Ca2H3Br (11-20) (P-3m1, No. 164), 11.6 Å slab by SCAN (remark: doubtful: it includes the strain energy of another functional's geometry) => surface energy 0.6 J/m2
Nb4BaO6 (P4/mmm, No. 123), lead incorporated on the niobium sublattice (PbNb) (5-fold site), site fraction 1/16 by HSE06 => substitution energy 5.4 eV